transition-state theory on HSE06-D3(BJ)//r2SCAN+rVV10 with a ωB97M-V cluster correction predicts that the reaction GeH4(g) → GeH3* + H* (dissociative adsorption) at two bonded surface atoms (bare Si and bare Si) on H-covered Si(110) surface, apart from the reacting sites (lateral cell area of 1.25 nm²) (remark: r2SCAN+rVV10 missed its lab check on barriers) has a lg(k/s⁻¹), adsorbed state → TS, at 800 °C of 9.7 and a lg(k/s⁻¹), adsorbed state → TS, at 1000 °C of 10.1.
transition-state theory on RPBE//r2SCAN+rVV10 gives the reaction H* + H* → H2(g) (recombinative desorption) at the two atoms of one dimer (Si-H and Ge-H) on otherwise Cl-covered Si(001) with a (2×1) reconstruction (lateral cell area of 2.36 nm²) (remark: r2SCAN+rVV10 missed its lab check on barriers; a higher saddle may lie on the way; other bonds change too; the surface rearranged as it relaxed) a log10(k/s⁻¹) at 400 °C of -1.4, a log10(k/s⁻¹) at 600 °C of 2.0, a log10(k/s⁻¹) at 800 °C of 4.2 and a log10(k/s⁻¹) at 1000 °C of 5.7.
transition-state theory on HSE06-D3(BJ)//r2SCAN+rVV10 predicts that the reaction SiH2Cl* + H* → SiH2* + HCl(g) (elimination from an adsorbed fragment; the group's Cl leaves with the other site's H, and its Si atom bonds to that site) at an atom of a step's edge and the lower terrace's nearest (Si-SiH2Cl and C-H) on stepped (000-1) surface of 4H-SiC (bilayer step height), all other surface sites capped by H (lateral cell area of 2.62 nm²) (remark: not checked against measurements) has a log10(k/s⁻¹) at 1100 °C of 2.8, a log10(k/s⁻¹) at 1350 °C of 4.4 and a log10(k/s⁻¹) at 1600 °C of 5.6.
transition-state theory on r2SCAN+rVV10 predicts that the etch step *AlF + *F → AlF2(g) (the Al is an adatom, and takes F from the terrace) on Al(111) with 0.9×10¹⁴ cm⁻² F adsorbed on the terrace (A = 1.10 nm² per surface cell) (remark: not checked against measurements; the products lie above the transition state; the saddle may be that of another motion) has a log10 of the rate constant for crossing the barrier from the initial state, in s⁻¹, at 25 °C of 11.6, a log10 of the rate constant for crossing the barrier from the initial state, in s⁻¹, at 250 °C of 11.9 and a log10 of the rate constant for crossing the barrier from the initial state, in s⁻¹, at 600 °C of 12.1.
transition-state theory on ωB97M-V//r2SCAN+rVV10 predicts that the etch step *HfF5 + *O + HF(g) + HF(g) → *HfF5-F + *O-H + HF(g) (HF splitting its H-F bond over HfF5 and O, with a second HF as the proton's relay) on amorphous HfO2 with 6.7×10¹⁴ F atoms/cm² (at a site where one Hf atom starts bonded to F at 1.89, F at 2.06, F at 2.09, F at 2.15, F at 2.16, O at 1.96 Å, 1.19 nm² cell) (remark: not checked against measurements; one patch of a glass that a learned potential made; one site of one small amorphous model; the barrier may be largely the molecule's release from another site; the products lie above the transition state; the surface is metastable, as it has a lower form) has a log10 of the rate coefficient in s⁻¹ for crossing the activation barrier from the adsorbed state, 25 °C of 4.7, a log10 of the rate coefficient in s⁻¹ for crossing the activation barrier from the adsorbed state, 250 °C of 8.5 and a log10 of the rate coefficient in s⁻¹ for crossing the activation barrier from the adsorbed state, 600 °C of 10.5.
transition-state theory on HSE06-D3(BJ)//r2SCAN+rVV10 with a CCSD(T) cluster correction gives the etch step (*O)3Si(OH) + H2O(g) + H2O(g) → (*O)2Si(OH)2 + *OH + H2O(g) (H2O breaking the Si-O back bond, with a second H2O as the proton's relay) on amorphous SiO2 with a surface OH density of 4.1 nm⁻² (reacting Si initially has O nearest neighbors at 1.60, 1.63, 1.64 and 1.64 Å and loses its bond to the one at 1.64 Å, 1.45 nm² cell) (remark: r2SCAN+rVV10 missed its lab check on barriers; a higher saddle may lie on the way; one patch of a glass that a learned potential made; one site of one small amorphous model; the surface is metastable, as it has a lower form) a log₁₀[k(25 °C)/s⁻¹] for reaction from the adsorbed complex of -16.0, a log₁₀[k(250 °C)/s⁻¹] for reaction from the adsorbed complex of -4.4 and a log₁₀[k(600 °C)/s⁻¹] for reaction from the adsorbed complex of 1.7.
transition-state theory on r2SCAN+rVV10 predicts that the reaction CH3* + H* → CH4(g) (recombinative desorption) at two neighbouring top atoms (Ga-CH3 and Ga-H) on (0001) surface of In0.25Ga0.75N, hydrogen-terminated away from the reaction site (H coverage of 3/4 monolayer, surface supercell of 1.11 nm²) (remark: this method missed its lab check on barriers; one random arrangement of the alloy) has a log10(k/s⁻¹) at 700 °C of 0.8, a log10(k/s⁻¹) at 900 °C of 2.9 and a log10(k/s⁻¹) at 1100 °C of 4.4.
transition-state theory on RPBE//r2SCAN+rVV10 predicts that the reaction C2H5* → H* + C2H4(g) (β-hydride elimination; the group's β H atom goes to a surface Ga atom that is two bonds from its site) at the two atoms of one dimer (Ga-C2H5 and bare As) on otherwise clean GaAs(001)-c(4×4)α (the dimer is the middle one of its block, 1.28 nm² cell) (remark: not checked against measurements; a lower path may exist; the products lie above the transition state) has a log10(k/s⁻¹) at 400 °C of 1.5, a log10(k/s⁻¹) at 550 °C of 3.6 and a log10(k/s⁻¹) at 700 °C of 5.1.
transition-state theory on ωB97M-V//r2SCAN+rVV10 gives the reaction N-H* + Si2Cl6 → N-SiCl3* + SiHCl3 (first ligand exchange; SiCl3 = trichlorosilyl) on β-Si3N4(0001) surface with 6.0 NH2/nm² and 6.0 NH/nm² (lateral cell area of 1.50 nm²) (remark: r2SCAN+rVV10 missed its lab check on barriers; a higher saddle may lie on the way; other bonds change too) a lg(k/s⁻¹), adsorbed state → TS, at 100 °C of -1.8, a lg(k/s⁻¹), adsorbed state → TS, at 200 °C of 1.5, a lg(k/s⁻¹), adsorbed state → TS, at 300 °C of 3.6 and a lg(k/s⁻¹), adsorbed state → TS, at 400 °C of 5.1.
transition-state theory on RPBE//r2SCAN+rVV10 predicts that the reaction C2H5* → H* + C2H4(g) (β-hydride elimination; the group's β H atom goes to a surface P atom that is bonded to its site) at the two atoms of one dimer (In-C2H5 and bare P) on otherwise clean InP(001)-2×4 with mixed dimers (2.77 nm² cell) (remark: not checked against measurements) has a log10(k/s⁻¹) at 400 °C of 4.1, a log10(k/s⁻¹) at 550 °C of 5.6 and a log10(k/s⁻¹) at 700 °C of 6.7.
transition-state theory on HSE06-D3(BJ)//r2SCAN+rVV10 gives the reaction SiH3CH3(g) → SiH2CH3* + H* (dissociative adsorption; SiH2CH3 goes to the P atom and H to the Si atom) at the two atoms of one dimer (bare Si and bare P) on clean Si(001)-2×1 (2.36 nm² cell) (remark: r2SCAN+rVV10 missed its lab check on barriers; its electronic state is in doubt) a lg(k/s⁻¹), adsorbed state → TS, at 800 °C of 10.8.
transition-state theory on ωB97M-V//r2SCAN+rVV10 predicts that the reaction O-H* + SiH(NMe2)3 → O-SiH(NMe2)2* + HNMe2 (first ligand exchange) on hydroxylated m-ZrO2(-111), OH_br density = 4.5 nm⁻² (br = bridging) (lateral cell area of 1.33 nm²) (remark: r2SCAN+rVV10 missed its lab check on barriers; a more strongly bound state lies off this path) has a lg(k/s⁻¹), adsorbed state → TS, at 100 °C of 4.8, a lg(k/s⁻¹), adsorbed state → TS, at 200 °C of 6.5, a lg(k/s⁻¹), adsorbed state → TS, at 300 °C of 7.5 and a lg(k/s⁻¹), adsorbed state → TS, at 400 °C of 8.2.
transition-state theory on RPBE//r2SCAN+rVV10 gives the ligand transfer F* + AlCl2(CH3) → Cl* + AlFCl(CH3), which hands Cl to the added Al atom (originally bonded to 5 F) on α-AlF3(01-12) with one added AlF3 unit (1.92 nm² cell) (remark: r2SCAN+rVV10 missed its lab check on barriers; a higher saddle may lie on the way; a lower path may exist; the barrier may be largely the molecule's release from another site) a log10 of the rate coefficient in s⁻¹ for crossing the activation barrier from the adsorbed state, 150 °C of -14.3, a log10 of the rate coefficient in s⁻¹ for crossing the activation barrier from the adsorbed state, 250 °C of -8.9 and a log10 of the rate coefficient in s⁻¹ for crossing the activation barrier from the adsorbed state, 350 °C of -5.3.
transition-state theory on rev-vdW-DF2//r2SCAN+rVV10 gives the reaction SnH3* → SnH* + H2(g) (elimination from an adsorbed fragment; the group's H leaves with one of its own H atoms) at two bonded surface atoms (Ge-SnH3 and Ge-H) on H-covered Ge(110) surface, apart from the reacting sites (lateral cell area of 1.36 nm²) (remark: not checked against measurements; a higher saddle may lie on the way; the surface rearranged as it relaxed) a log10(k/s⁻¹) at 300 °C of 2.4, a log10(k/s⁻¹) at 400 °C of 4.0 and a log10(k/s⁻¹) at 500 °C of 5.2.
transition-state theory on HSE06-D3(BJ)//r2SCAN+rVV10 with a ωB97M-V cluster correction predicts that the reaction Sn (second layer) + Si (top layer) → Sn (top layer) + Si (second layer) (direct exchange between the top two layers; the two bonded atoms swap places directly, with no adatom or vacancy to help) on strained Si(001)-2x1:H (−1.5% in-plane, negative for compression) (lateral cell area of 2.29 nm²) (remark: not checked against measurements) has a log10(k/s⁻¹) at 400 °C of -11.0, a log10(k/s⁻¹) at 600 °C of -5.3, a log10(k/s⁻¹) at 800 °C of -1.7 and a log10(k/s⁻¹) at 1000 °C of 0.8.
transition-state theory on rev-vdW-DF2//r2SCAN+rVV10 predicts that the reaction Al (adatom) + In (top layer) → Al (top layer) + In (adatom) (an adatom's exchange into the top layer) on bare InP(110) surface (lateral cell area of 1.47 nm²) (remark: not checked against measurements; its electronic state is in doubt) has a log10(k/s⁻¹) at 400 °C of 7.3, a log10(k/s⁻¹) at 550 °C of 8.3 and a log10(k/s⁻¹) at 700 °C of 9.0.
transition-state theory on HSE06-D3(BJ)//r2SCAN+rVV10 predicts that the reaction O-H* + InMe2(dmp) → O-InMe(dmp)* + CH4 (first ligand exchange; dmp = 3-dimethylaminopropyl) on hydroxylated β-Ga2O3(010), with 5.8 terminal OH and 5.8 bridging OH per nm² (1.37 nm² cell) (remark: r2SCAN+rVV10 missed its lab check on barriers; a higher saddle may lie on the way; a lower path may exist) has a lg(k/s⁻¹), adsorbed state → TS, at 100 °C of 3.1, a lg(k/s⁻¹), adsorbed state → TS, at 200 °C of 5.0, a lg(k/s⁻¹), adsorbed state → TS, at 300 °C of 6.2 and a lg(k/s⁻¹), adsorbed state → TS, at 400 °C of 7.1.
transition-state theory on HSE06-D3(BJ)//r2SCAN+rVV10 gives the reaction (O)2Sn(NMe2)2* + H2O → (O)2Sn(NMe2)(OH)* + HNMe2 (co-reactant's ligand exchange; following O-H* + Sn(NMe2)4 → O-Sn(NMe2)3* + HNMe2 and then O-H* + O-Sn(NMe2)3* → (O)2Sn(NMe2)2* + HNMe2; the grafted Sn is bonded to two O of the surface) on hydroxylated rutile SnO2(110) with 4.7 terminal OH and 4.7 μ-OH per nm² (lateral cell area of 1.29 nm²) (remark: r2SCAN+rVV10 missed its lab check on barriers; a lower path may exist; sensitive to the slab's thickness; the products lie above the transition state; the starting fragment isn't quite the equation's) a lg(k/s⁻¹), adsorbed state → TS, at 300 °C of 8.7 and a lg(k/s⁻¹), adsorbed state → TS, at 400 °C of 9.4.
transition-state theory on ωB97M-V//r2SCAN+rVV10 gives the reaction CH3* + H* → CH4(g) (recombinative desorption) at two neighbouring top atoms (B-CH3 and Ga-H) on (0001) surface of GaN, hydrogen-terminated away from the reaction site (H coverage of 3/4 monolayer, surface supercell of 1.05 nm²) (remark: r2SCAN+rVV10 missed its lab check on barriers) a log10 of the rate constant in s⁻¹ from an intermediate at 700 °C of -0.5, a log10 of the rate constant in s⁻¹ from an intermediate at 900 °C of 1.9 and a log10 of the rate constant in s⁻¹ from an intermediate at 1100 °C of 3.6.
transition-state theory on ωB97M-V//r2SCAN+rVV10 gives the reaction H* + H* → H2(g) (recombinative desorption) at two bonded surface atoms (Ga-H and N-H) on GaN (10-10) surface, otherwise clean (lateral cell area of 1.32 nm²) (remark: r2SCAN+rVV10 missed its lab check on barriers) a log10(k/s⁻¹) at 700 °C of 0.1, a log10(k/s⁻¹) at 900 °C of 2.4 and a log10(k/s⁻¹) at 1100 °C of 4.0.
transition-state theory on HSE06-D3(BJ)//r2SCAN+rVV10 predicts that the reaction NH2* + H* → NH3(g) (recombinative desorption) at two neighbouring top atoms (Al-NH2 and Al-H) on otherwise H-covered AlN(0001) (H on three top atoms in four, 1.00 nm² cell) (remark: r2SCAN+rVV10 missed its lab check on barriers; the path was followed in a higher electronic state; the products lie above the transition state; the surface rearranged as it relaxed) has a log10 of the barrier-crossing rate constant (k in s⁻¹) at 1100 °C of 4.5, a log10 of the barrier-crossing rate constant (k in s⁻¹) at 1350 °C of 5.9 and a log10 of the barrier-crossing rate constant (k in s⁻¹) at 1600 °C of 7.0.
transition-state theory on ωB97M-V//r2SCAN+rVV10 gives the reaction O-H* + (O)2AlEt* → (O)3Al* + C2H6 (later ligand exchange; following O-H* + AlEt3 → O-AlEt2* + C2H6 and then O-H* + O-AlEt2* → (O)2AlEt* + C2H6; the grafted Al is bonded to one Al, two O and one OH of the surface) on hydroxylated α-Al2O3(0001), with 15.3 bridging OH per nm² (1.37 nm² cell) (remark: r2SCAN+rVV10 missed its lab check on barriers) a log10(k/s⁻¹) at 100 °C of -15.0, a log10(k/s⁻¹) at 200 °C of -9.3, a log10(k/s⁻¹) at 300 °C of -5.6 and a log10(k/s⁻¹) at 400 °C of -3.0.
transition-state theory on HSE06-D3(BJ)//r2SCAN+rVV10 gives the ligand transfer F* + BCl3 → Cl* + BFCl2, which hands Cl to a top Hf atom (originally bonded to 6 F) on HfF4 in amorphous form (A = 1.39 nm² per surface cell) (remark: r2SCAN+rVV10 missed its lab check on barriers; a ligand has nearly transferred in the adsorbed state; a lower path may exist; much of the barrier may be the way back from a partly reacted state; one site of one small amorphous model) a log10 of the rate coefficient in s⁻¹ for crossing the activation barrier from the adsorbed state, 150 °C of 11.5, a log10 of the rate coefficient in s⁻¹ for crossing the activation barrier from the adsorbed state, 250 °C of 11.9 and a log10 of the rate coefficient in s⁻¹ for crossing the activation barrier from the adsorbed state, 350 °C of 12.1.
transition-state theory on r2SCAN+rVV10 gives the etch step *Rh + *O → RhO(g) (the Rh is an adatom, and takes O from the terrace) on Rh(111) with 1.0×10¹⁴ cm⁻² O adsorbed on the terrace (A = 0.99 nm² per surface cell) (remark: not checked against measurements; its electronic state is in doubt; r2SCAN+rVV10's magnetism here may be an artefact; the products lie above the transition state) a log10(k/s⁻¹) for barrier crossing at 25 °C of 7.1, a log10(k/s⁻¹) for barrier crossing at 250 °C of 9.6 and a log10(k/s⁻¹) for barrier crossing at 600 °C of 10.9.
transition-state theory on rev-vdW-DF2//r2SCAN+rVV10 predicts that the reaction Mg(C5H5)2(g) + H* → MgC5H5* + C5H6(g) (exchange with a surface group; the molecule's C atom bonds to the surface group's H atom, and the rest of the molecule stays on the surface) at a surface N adatom on H-covered Al0.25Ga0.75N(0001)-2×2 with N adatoms (1.04 nm² cell) (remark: not checked against measurements; a higher saddle may lie on the way; one random arrangement of the alloy; the products lie above the transition state; the saddle covers only a later part of the step) has a log10(k/s⁻¹) from the start of the reaction path at 700 °C of 7.1, a log10(k/s⁻¹) from the start of the reaction path at 900 °C of 8.1 and a log10(k/s⁻¹) from the start of the reaction path at 1100 °C of 8.8.
transition-state theory on r2SCAN+rVV10 gives the reaction BH3(g) → BH2* + H* (dissociative adsorption) at the two atoms of one dimer (bare Si and bare Si) on clean silicon (001) 2×1 surface with one arsenic atom just beneath the site (lateral cell area of 2.36 nm²) (remark: this method missed its lab check on barriers) a lg(k/s⁻¹), adsorbed state → TS, at 400 °C of 12.1.